compound & space group & system & functional & remark & result \\
\hline
amorphous indium gallium oxide with an atomic In:Ga ratio of 2:1 & - & In atom (with a share of the trapped electrons; neighbours O at 2.12, 2.19, 2.25 and 2.57 Å; nearest metal In at 2.81 Å; 5.16 Å from the defect) at interstitial H (charge -1; as a hydroxyl; nearest metals Ga at 2.4 Å, In at 2.6 Å, Ga at 2.8 Å, In at 3.0 Å and In at 3.1 Å) & LAK on r²SCAN geometries & such values missed their lab check, which had only other elements; a learned potential made the glass; metals trap two of the electrons, and in HSE06 such forms are almost never as stable as charge +1 & nuclear quadrupole interaction constant C_Q(¹¹⁵In) -423 MHz; quadrupole asymmetry parameter η 0.25 \\
fifth intermediate in the aqueous cleavage of the Si-O bond of Si(NH2)(OH)2-OSiH3 (a cluster model of silicon oxynitride) by H3PO4 with H3O⁺ & - & 3 further explicit waters, etchant at 1 mol/L, its parts already together, associative path; at this point: adduct & B3LYP-D4/C-PCM & - & interatomic distance r(Si-O) for the bond to the departing group 1.933 Å \\
amorphous gallium zinc oxide with an atomic Ga:Zn ratio of 2:1 & - & O atom (bonded to 2 Ga and 1 Zn; 3.83 Å from the defect) at interstitial H (charge -1; as H on metal; nearest metals Zn at 1.6 Å, Ga at 1.9 Å, Ga at 2.9 Å, Ga at 2.9 Å and Ga at 3.0 Å) & r²SCAN & not checked against measurements; a learned potential made the glass; usually not the lowest form at this charge; without the cell's charged background, about 0.2 eV higher per unit of positive charge; with the core hole its sign may differ & O 1s BE shift (initial state only) vs. mean O BE of the defect-free film -0.48 eV; initial-state ΔBE(O 1s) vs. the same atom without the defect -0.12 eV \\
a shorted capacitor of tetragonal (P4mm) PbZr0.5Ti0.5O3 (001) between O-ended IrO2(101) electrodes & - & 11 cation planes thick, ending in PbO, ordered alloy, rutile IrO2 strained to fit the film, single domain, planes counted from the interface that the polarization points away from & r²SCAN+rVV10 & not checked against measurements; the electrode is strained by up to 5.9%; an interface reacted & average atoms-in-molecules (AIM) charge per cation in cation layer 7 1.40 e; average atoms-in-molecules (AIM) charge per cation in cation layer 8 2.46 e; average atoms-in-molecules (AIM) charge per cation in cation layer 9 1.40 e; average atoms-in-molecules (AIM) charge per cation in cation layer 10 2.45 e; average atoms-in-molecules (AIM) charge per cation in cation layer 11 1.28 e \\
interstitial N atom beneath the TaSi$_2$(10$\bar{1}$2) surface with Si termination & - & weakest-bound of 5 N_ads per cell (4.9 nm⁻²) taken to its lowest-energy site with depth between 2.15 and 4.3 Å, the rest remaining N_ads & rev-vdW-DF2 & this method missed its lab check on pure metals & energy relative to the adsorbed state N* 1.73 eV \\
elementary step SiH$_2$Cl$_2$* → SiH$_2$Cl* + Cl* on NiSi(111) (Ni/Si termination) precovered with 1.9 ethylcyclopentadienyl (EtCp) per nm² & - & periodic surface cell of 1.54 square nanometres & rev-vdW-DF2 & this method missed its lab check on clean surfaces' barriers; an adsorbed state may be short-lived; only an estimate, as no saddle converged & activation barrier relative to the adsorbed reactant 0.02 eV \\
Sc-doped Pbcn Hf$_{0.75}$Zr$_{0.25}$O$_2$ (12.5 cat.% Sc) with compensating O vacancies on 3.12% of O sites & - & zero external stress, random alloy modelled by one Hf$_{21}$Zr$_7$Sc$_4$O$_{62}$ SQS & r²SCAN & not checked against measurements & relative energy with respect to the ferroelectric Pca2_1 phase 59.2 meV per formula unit \\
amorphous gallium zinc oxide with an atomic Ga:Zn ratio of 1:2 & - & O atom (neighbours Ga at 1.85 Å (which has 4 O), Ga at 1.92 Å (4 O), Zn at 1.96 Å (4 O); 2.76 Å from the defect) at an O vacancy (charge 0; the missing O was bonded to 2 Ga and 1 Zn; nearest metals Zn at 1.5 Å, Ga at 1.9 Å, Ga at 2.4 Å, Zn at 3.2 Å and Zn at 3.4 Å) & LAK on r²SCAN geometries & such values missed their lab check; a learned potential made the glass; the sign means little, as η is near 1 & NQCC C_Q for ¹⁷O -5.21 MHz; quadrupole asymmetry parameter η 0.98 \\
interstitial Co atom in a-SiOₓ (x = 1.75) & - & defect charge +1, E$_F$ at mid-gap, mean over cells (lowest-energy site in each) & r²SCAN+rVV10 on r²SCAN geometries & not checked against measurements; the glass is a bond-switching model & E$_{sol}$ vs. bulk Co 3.09 eV; formation energy with μ_Co set to the energy of an isolated Co atom -1.80 eV \\
InAlP$_2$ & P$\bar{4}$m2, tetragonal & strontium replacing indium & HSE06 & not checked against measurements & lowest stable defect charge state -1 e \\
4H-SiC & P63mc & Ir on Si's site, 4H polytype, charge -1, spin 1, on the hexagonal site of Si, about Cs symmetry, nucleus: C with 4 Si at 1.88 to 1.90 Å, 4.75 Å from the atom with the most spin & r²SCAN on HSE06 geometries & the ground state is unsure & Voronoi spin population of the atom 0.022 electrons \\
clean (10$\bar{1}$0)-oriented AlN surface & - & reaction NH3(g) → NH2* + H* (dissociative adsorption; NH2 goes to the Al atom and H to the N atom) at two top atoms that face each other across a trough (bare Al and bare N), 1.23 nm² simulation cell & r²SCAN+rVV10 & - & d(N–Al) at the TS (bond formed) 1.92 Å; d(H–N) at the TS (bond formed) 1.33 Å; TS bond length of the N–H bond that is cleaved 1.31 Å; lower bound on the magnitude of the imaginary frequency at the transition state 1099 cm^-1 \\
In-Ga-Zn oxide (amorphous, 1:1:2 metal atomic ratio) & - & Ga atom (bonded to 4 O; 3.83 Å from the defect) at an O vacancy (charge +2; the missing O was bonded to 1 Ga and 3 Zn; nearest metals Zn at 2.2 Å, Zn at 2.3 Å, Zn at 2.3 Å, Ga at 2.7 Å and Zn at 3.2 Å) & r²SCAN & such values missed their lab check; a learned potential made the glass; the sign means little, as η is near 1 & C_Q(⁷¹Ga) -18.4 MHz; quadrupole asymmetry parameter η 0.93 \\
Si(100)-(2×1), with one H on each dimer atom & - & gain peak (mostly the antisymmetric deformation of CH3 bonded to N; the higher in wavenumber of 2 such) in the infrared difference spectrum (after less before, reacting groups only, field normal to the surface, 20 cm-1 line width) of the step Si-H* + Hf(NEtMe)4 → Si-Hf(NEtMe)3* + HNEtMe, 1.2 nm² cell & r²SCAN+rVV10 & the product may have lower forms & harmonic frequency 1496 cm^-1 \\
N on O's site in amorphous In-Ga oxide (In:Ga = 1:5) & - & at an O site originally bonded to Ga at 1.84 Å, Ga at 1.90 Å, Ga at 1.98 Å & HISS & a learned potential made the glass; not checked against measurements, and a related check on crystals missed; one site in one model; includes a lasting rearrangement of the glass & reaction energy for filling the oxygen vacancy with ½N$_2$ (charge state +2 → -1, Fermi level at the CBM, negative if favorable) -0.97 eV \\
monoclinic hafnium oxide & P2$_1$/c, monoclinic & calcium replacing hafnium, charge -1, spin 1/2, about C1 symmetry, nucleus: Hf with 7 O at 2.04 to 2.20 Å, 2.09 Å from the atom with the most spin & r²SCAN on HSE06 geometries & this charge is never the stable one & Voronoi spin population of the atom -0.017 electrons \\
lone Rh adatom on a coherently strained 2 ML Rh overlayer on Cu(111) & - & - & r²SCAN+rVV10 & the adatom is partly embedded, or the surface buckles under it; the slab's magnetism may be an artefact; the added element's arrangement is assumed & d(ad–Rh), shortest, most stable site 2.52 Å; perpendicular height over the clean surface's highest atom, in the most favorable site 1.64 Å; QTAIM (Bader) charge at the minimum-energy site -0.03 e; absolute Hirshfeld spin moment of the adatom at its most stable site 0.59 μB \\
pyridine adsorbed on chlorinated α-Al2O3(0001), with 5.1 terminal Cl and 5.1 bridging OH per nm² & - & coverage 0.73 per nm², reacted: C5H6N (with H from the surface, unbound) & r²SCAN+rVV10 & not checked against measurements; other products may be lower & energy change on reactive adsorption of the gas-phase molecule (negative if exothermic) -1.80 eV \\
substitutional V at the Si site near the interface between SiO$_2$ and the polar faces of 4H-SiC & - & C-coordinated site (CN = 4) in 4H-SiC, d = 1.3 Å from interface 2, (000$\bar{1}$) C face in contact with SiO$_2$ & r²SCAN & one site in one model; one charge is only metastable; includes a wider rearrangement of the stack; not converged with the cell's size & thermodynamic charge-state transition energy (-1/-2) measured from the valence band top of 4H-SiC 2.63 eV; thermodynamic charge-state transition energy (-1/-3) measured from the valence band top of 4H-SiC 2.87 eV; thermodynamic charge-state transition energy (-2/-3) measured from the valence band top of 4H-SiC 3.11 eV \\
GaAl$_3$P$_4$ & P$\bar{4}$3m, cubic & chromium replacing gallium, ordered alloy & DD-RSH-CAM & less sure for a partly filled d or f shell; this method missed its lab check & (0/+1) level relative to the valence band maximum 0.20 eV; (0/+1) level's depth below the conduction band minimum 2.26 eV; (-1/0) level relative to the valence band maximum 1.07 eV; (-1/0) level's depth below the conduction band minimum 1.39 eV \\
reactant complex of the gas-phase oxidative addition RhCp + SiHCl3 → RhH(SiCl3)Cp & - & on the triplet surface & ωB97X-D3(BJ) & - & fragment spin population of reactant 1 1.85 \\
N_O with added H near the a-Al$_2$O$_3$/a-InGaZnO$_4$ interface & - & within non-crystalline InGaZnO$_4$, 6.6 Å from interface no. 2 & HSE06 & one site in one model; includes a wider rearrangement of the stack; an unsure charge correction; the passivant doesn't stay bonded at the defect; not checked against measurements & binding energy E$_b$ referenced to an isolated H atom, positive for a bound state, with the defect charge unchanged at +5 1.88 eV; binding energy E$_b$ referenced to an isolated H atom, positive for a bound state, with the defect charge unchanged at +4 2.89 eV; binding energy E$_b$ referenced to an isolated H atom, positive for a bound state, with the defect charge unchanged at +3 3.22 eV \\
ScAl$_7$N$_8$ & Cm, monoclinic & lithium replacing aluminum, ordered-alloy cell, site 2a, N coordination number 4, mean interatomic distance to these N atoms 1.91 Å & HSE06 & a lower state may be missing; the host's gap may be too narrow & (-2/-1) level relative to the valence band maximum 1.72 eV; (-2/-1) level's depth below the conduction band minimum 3.63 eV \\
(110) surface of germanium with one H atop every top-layer Ge atom & - & etch step (*Ge)(*GeH)2GeBr + Br2(g) → (*GeH)2GeBr2 + *GeBr (Br2 breaking the Ge-Ge back bond), in-plane supercell area: 1.36 nm2 & HSE06-D3(BJ)//r²SCAN+rVV10 & not checked against measurements & energy of adsorption before the reaction step (negative if bound) -0.42 eV; reaction energy from the separated reactants to the product -1.37 eV \\
an As dangling bond (backed by two Ga and one As) with O in place of the As near the interface of Al2O3 on As-terminated GaAs(001) & - & 1.2 Å into the GaAs from interface 2, the lower As-terminated (001) face of GaAs against Al2O3 & r²SCAN & one site in one model; the defect moves or rebonds away from this site; a nearby site is lower; a lower state of another sort isn't counted; includes a wider rearrangement of the stack; the same calculation in HSE06 missed its lab check & +1/0 trap level above the GaAs valence band edge 0.10 eV \\
bare Ag(111) & - & ordered monolayer of the alkyne C10H18 (R-C≡CH → RCC* + ½ H2, R = octyl), 5.56 molecules per nm², 2 per cell & BEEF-vdW on rev-vdW-DF2 geometries & not checked against measurements & per-molecule reaction energy ΔE$_r$ (from the uncoated surface and gaseous reactant, ΔE$_r$ < 0 favorable) -0.24 eV; substrate work function before coating 4.65 eV \\
TiSi2 & Cmcm & Cl trapped at a vacancy of Ti, Cl next to 8 Si, including the vacancy's formation, Cl taken from HCl with release of H2, removed Ti referred to the pure element & RPBE on rescaled r²SCAN geometries & not checked against measurements & solution energy without ZPE correction 6.64 eV; zero-point-corrected dissolution energy (zero-point term from r²SCAN) 6.63 eV \\
[Sn(HSO$_4$)(H$_2$O)$_4$]⁺ dissolved in water & - & roughly square pyramidal, singlet, ligand bound by 1 sulfuryl O, protonated at sulfuryl O; ligand, in any protonation state: sulfate & B3LYP-D4/C-PCM with no outer waters & - & highest normal-mode frequency (harmonic) 3828 cm^-1 \\
selenium-doped InSb (F-43m) with a dopant concentration of 4.5×10²⁰ atoms/cm³ (3.12% of the antimony replaced) & - & neutral dopants in a periodic supercell, lattice constants fixed at the undoped r2SCAN+rVV10 values, without SOC & r²SCAN & not checked against measurements; the Fermi level is uncertain; the doped cell's gap is inverted; the sampled k-points may miss some valleys & electron Fermi energy referenced to the conduction band edge 1.032 eV \\
cubic SrTiO$_3$ (Pm-3m) doped with La on 6.25% of the Sr sites (1.0×10²¹ cm⁻³) & - & neutral dopants in a periodic supercell, undoped r2SCAN lattice parameters & r²SCAN & not checked against measurements; forms that distort the whole host were lower & direction-averaged linear strain of the lattice at zero stress 0.046 %; solute lattice expansion coefficient (linear strain per solute number density) 0.44 Å^3; theoretical bandgap shift caused solely by the dopants' lattice strain -0.003 eV \\
gas-phase dissociation As(NEtMe)2(OH)⁻ → As(NEtMe)(OH)⁻ + NEtMe & - & - & ωB97M-V//ωB97X-D3(BJ) & not checked against measurements; the ion is at best metastable & ΔE$_{diss}$(0 K) 1.00 eV \\
one He atom on free-standing graphene with a four-atom hole (one C and its three neighbours) & - & - & RPBE-D3(0) on r²SCAN+rVV10 geometries & r2SCAN+rVV10 missed its lab check on the few such cases measured & physisorption binding energy E$_b$ (negative for a bound state) -0.024 eV \\